N occupying the oxygen site in amorphous 2:1:3 In-Ga-Zn oxide, at an O site originally bonded to Zn at 1.98 Å, Zn at 2.02 Å, In at 2.07 Å, In at 2.23 Å / HSE06 (relaxed in HSE06) (remark: a learned potential made the glass; not checked against measurements, and a related check on crystals missed; one site in one model) / effective two-electron correlation energy (U_eff) 0.04 eV
bare TiN(100), ordered monolayer of the phosphonic acid C4H11O3P (R-PO(OH)2 → RPO3H* + ½ H2, R = butyl), 3.74 molecules per nm², 1 per cell / rev-vdW-DF2 / n(gauche) for the tail bonds 0 per cell / average number of bonds between adsorbate and surface, N$_b$ 2 per molecule / avg. bond length, adsorbate O to substrate Ti 2.08 Å
a-SiO$_2$ functionalized with OH at 4.1 groups/nm², C atom (in C8H18N2W; bonded to N and 3 C; one of 2 alike) of the adsorbed product of the step O-H* + O-W(NtBu)2(NMe2)* → (O)2W(NtBu)2* + HNMe2 (earlier: W(NtBu)2(NMe2)2 binds at O-H and loses NMe2 as HNMe2), coverage 0.69 per nm² / HSE06 ΔSCF on r2SCAN+rVV10 geometries (remark: its lab check passed, but had no case like this; one small patch, and a learned potential made the glass; the surface is metastable, as it has a lower form; the product may have lower forms) / C 1s XPS binding energy referred to the vacuum level of the surface before adsorption and calibrated to a single measured peak 291.13 eV
aluminium nitride in P6$_3$mc, no. 186, ordered substitutional alloy with Sc occupying 1/2 of the Al sites, wurtzite structure, neutral AlScN2 cell of symmetry P3m1, Sc fills whole (0001) planes, in tension along [0001], other stresses relaxed / HSE06 on r2SCAN geometries (remark: on a coarse k-mesh that may miss the band edges) / band gap at the r2SCAN peak stress (highest occupied to lowest unoccupied level, zero if the solute adds carriers) 3.28 eV
single Mo adatom on a coherently strained Pt bilayer on a substrate of Ru(0001) / transition-state theory on r2SCAN+rVV10 (remark: not checked against measurements; the adatom is metastable, as it's lower once it enters or rearranges the surface; functionals disagree on its spin; the added element's arrangement is assumed) / k$_{hop}$ per path along the easiest direction (T = 25 °C) 5e+09 s⁻¹ / k$_{hop}$ per path along the easiest direction (T = 100 °C) 1.7e+10 s⁻¹ / k$_{hop}$ per path along the easiest direction (T = 250 °C) 7.2e+10 s⁻¹
NbCl/NbSi$_2$(10$\bar{1}$2) (Si-terminated) / rev-vdW-DF2 / net adsorbate charge (Bader partitioning of the electron density) 0.50 e / work-function difference between the surface with and without the adsorbate, one adsorbate per 1.53 nm² 0.19 eV / ω$_{max}$ of the adsorbate (harmonic) 383 cm⁻¹
amorphous InGaZnO$_4$ generated with a cooling rate of 270 K/ps, O atom (bonded to 1 In, 1 Ga and 2 Zn; to 1 In, 1 Ga and 1 Zn without the defect; 3.09 Å from the defect) at interstitial H (charge -1; as H on metal; nearest metals Ga at 1.6 Å, Ga at 2.0 Å, In at 2.6 Å, Zn at 3.5 Å and Zn at 3.5 Å) / r2SCAN (remark: not checked against measurements; a learned potential made the glass; usually not the lowest form at this charge; without the cell's charged background, about 0.2 eV higher per unit of positive charge; with the core hole its sign may differ) / ΔE$_B$(O 1s, initial state) with respect to the pristine-film O average 0.09 eV / initial-state O 1s core-level shift (CLS) from the same atom's binding energy in the pristine structure 0.42 eV
*CH$_3$OH → *CH$_2$OH + *H over Mo(111) / harmonic transition-state theory on RPBE//rev-vdW-DF2 / log10 k$_{fwd}$ (s⁻¹) at 200 °C 4.1 / log10 k$_{fwd}$ (s⁻¹) at 300 °C 5.6 / log10 k$_{fwd}$ (s⁻¹) at 400 °C 6.6 / 300 °C reverse rate constant per site at unit coverages, log10(k/s⁻¹) 4.6 / log₁₀ of the surface reaction probability per collision from the gas phase at 300 °C -7.4
the reaction CH2C(O)CH2O* → CH2C(O)CHO* + H* on Cu(111) / rev-vdW-DF2 (remark: this method missed its lab check) / E$_{TS}$ − E$_{IS}$, with the adsorbed reactant as initial state 1.01 eV
Ge-substituted ZrO$_2$ in the antipolar orthorhombic Pbca structure (6.25% of cation sites) with uncompensated vacancies on 1.56% of the O sublattice, stress-free, one quasi-random Zr30Ge2O63 cell / HSE06 on r2SCAN+rVV10 geometries (remark: not checked against measurements) / theoretical energy band gap (counting any defect levels) 3.8 eV
10-cation-layer free-standing (0001) slab of hexagonal wurtzite GaN (P63mc), 2×2 cell, with 3 × (F⁻ added on the positive face and H⁺ added on the negative face) per 35 Å² cell / r2SCAN on r2SCAN+rVV10 geometries (remark: not checked against measurements; sensitive to the arrangement of H) / E$_{vac}$(P+ face) − E$_{vac}$(P− face) 3.76 eV
amorphous HfO$_2$ with 6.7 OH per 100 Å² of surface, tetrakis(dimethylamido)zirconium adsorbed, 1.19 nm² cell / transition-state theory on HSE06-D3(BJ)//r2SCAN+rVV10 (remark: not checked against measurements; one patch of a glass that a learned potential made) / Arrhenius E$_{des}$ for intact molecular desorption at 250 °C 1.08 eV / lg(k$_{des}$/s⁻¹), molecular desorption, T = 150 °C 7.0 / lg(k$_{des}$/s⁻¹), molecular desorption, T = 250 °C 9.4 / lg(k$_{des}$/s⁻¹), molecular desorption, T = 350 °C 11.1 / lg(k$_{des}$/s⁻¹), molecular desorption, T = 450 °C 12.3